Relaxed structures from a DFT study of one impact of a neutral 50 eV Ar atom on fluorinated monoclinic HfO2(-111), with 18.3 F per nm², after adding 6.1 HF per nm²; incident along the normal, aimed at a point 0.1 Å from the highest Hf atom, on a line that passes 1.11 Å from F 1.6 Å above the top and 1.72 Å from F 1.2 Å above the top

They can include metastable forms, forms that only their symmetry keeps from distorting, and reference structures, such as a clean host or a free molecule. Many lattices were held, and may come from another functional. Learned potentials proposed many of the starting structures, and made any amorphous part.

A slab after an impact (54 F, 6 H, 36 Hf and 48 O atoms), relaxed in r2SCAN with the first 45 atoms held:
144
Lattice="11.8704 0 0 -4.9449 11.0328 0 0 0 27.8" pbc="T T F"
F 9.338 1.95 2.002
F 3.736 5.632 2
F -1.868 9.308 2
F 6.496 1.331 2.55
F 0.893 5.012 2.549
F 7.156 8.689 2.55
F 2.478 2.904 2.79
F 8.741 6.584 2.793
F 3.136 10.257 2.793
F -0.059 2.375 2.91
F 6.208 6.051 2.912
F 0.603 9.726 2.913
F 7.902 3.656 3.112
F 2.297 7.333 3.113
F -3.308 11.009 3.113
F 10.588 0.273 3.436
F 4.982 3.952 3.436
F -0.624 7.63 3.437
O 4.238 0.622 3.831
Hf 9.644 2.478 3.787
O -1.368 4.301 3.831
Hf 4.039 6.155 3.787
O 4.898 7.978 3.832
Hf -1.566 9.832 3.787
Hf 6.326 0.195 4.047
Hf 0.721 3.875 4.045
Hf 6.986 7.552 4.046
Hf 3.796 2.488 4.232
Hf -1.809 6.166 4.234
Hf 4.457 9.844 4.234
F 8.348 0.873 4.5
F 2.743 4.551 4.499
F -2.862 8.229 4.501
Hf 0.484 0.349 4.714
Hf 6.749 4.027 4.713
Hf 1.143 7.705 4.713
F 1.806 2.053 4.871
O 5.873 2.157 4.941
F 8.072 5.729 4.873
O 0.267 5.835 4.941
F 2.467 9.407 4.875
O 6.533 9.512 4.942
O -0.677 2.062 5.205
O 5.588 5.74 5.205
O -0.017 9.419 5.206
O 2.884 6.889 5.437
O 8.496 3.22 5.465
O -2.712 10.577 5.465
O 3.803 2.881 6.195
O -1.803 6.558 6.199
O 4.472 10.258 6.179
O 6.604 0.197 6.505
O 1.008 3.851 6.536
O 7.277 7.546 6.516
O 0.211 0.254 6.81
O 6.476 3.945 6.8
O 0.864 7.6 6.799
Hf 5.52 1.956 7.067
Hf -0.108 5.622 7.062
Hf 6.172 9.305 7.059
O 4.854 7.755 7.175
O 4.206 0.406 7.292
O -1.401 4.08 7.264
Hf 5.948 5.98 7.327
Hf 0.365 9.658 7.32
Hf -0.29 2.288 7.354
Hf 8.525 3.49 7.513
Hf 2.928 7.172 7.464
Hf -2.683 10.829 7.521
O 9.642 1.682 7.579
O 4.004 5.348 7.567
O -1.573 9.014 7.559
Hf 8.348 0.131 7.77
Hf 2.737 3.753 7.809
Hf -2.86 7.485 7.803
O 8.017 5.53 8.031
O 2.411 9.184 8.005
O 1.754 1.789 8.107
O 7.251 1.973 8.315
O 1.626 5.627 8.327
O -3.988 9.286 8.334
O 4.457 2.82 8.619
O 5.052 10.082 8.614
O -1.157 6.42 8.682
O -0.271 2.702 9.398
O 5.978 6.411 9.37
H -0.697 6.874 9.418
O 0.393 10.001 9.363
H 5.43 10.42 9.447
H 4.627 2.604 9.551
O 3.303 7.323 9.583
O 8.872 3.718 9.681
O -2.321 10.874 9.664
O 7.89 0.026 9.787
O 2.236 3.678 9.848
F 0.114 0.123 9.934
O -3.3 7.413 9.876
F 6.473 3.884 10.119
Hf 7.786 5.546 10.106
F 0.889 7.435 10.141
Hf 2.213 9.184 10.127
Hf 1.483 1.703 10.254
Hf 2.083 5.636 10.407
F 5.644 1.348 10.49
Hf 7.666 1.96 10.598
H 4.685 4.501 10.644
Hf -3.642 9.375 10.586
F 6.252 8.72 10.693
Hf -1.327 3.438 10.971
O 4.108 5.207 10.995
Hf 4.85 7.152 11.001
Hf -0.62 10.82 10.963
F 3.33 1.71 11.137
F 0.267 5.057 11.121
F 3.87 9.014 11.338
O 9.49 1.911 11.35
O -1.684 9.12 11.355
F 9.401 5.32 11.504
F 6.658 6.13 11.74
F 0.992 9.576 11.707
F 1.471 0.02 11.847
F 0.431 2.499 11.802
F 2.726 6.828 11.956
H -1.422 8.387 11.962
F 7.398 0.606 12.262
F 6.934 2.919 12.281
F 7.922 8.377 12.465
F 4.748 0.466 12.828
F -0.911 7.066 12.904
F 5.276 7.549 13.049
F -1.329 3.93 13.099
F 8.085 5.462 13.722
Hf 6.468 1.478 13.908
Hf -1.807 5.7 13.931
Hf 7.023 7.398 14.155
F 0.589 5.492 14.278
F 5.091 2.654 14.499
F 7.994 2.271 14.719
F -2.832 7.372 14.711
F 1.481 10.917 14.928
F 6.856 9.01 15.084
H 0.713 5.182 15.159
F 6.192 6.337 15.468
F -1.434 5.236 15.721
